crystal, system, theory, remark, energy difference ΔE from the AbC AbC configuration [meV per unit cell], interlayer distance between facing atomic planes [Å], interlayer shear mode of rigid layers [cm⁻¹], interlayer breathing mode frequency in the rigid-layer approximation [cm⁻¹]
a bilayer of BiTeBr (Br-Bi-Te from the bottom) on BiTeBr (Te-Bi-Br from the bottom) in AbC BcA stacking, "sites lettered from the bottom, anions in capitals", r2SCAN+rVV10, not checked against measurements, -1.38, 2.986, 12.0, 21.8